{"compound": "Zr2Co3Sn2 intermetallic", "space_group": "R3m", "method": "r2SCAN meta-GGA", "ρλ figure of merit along the worst transport axis [×10⁻¹⁶ Ω m²]": 30.8}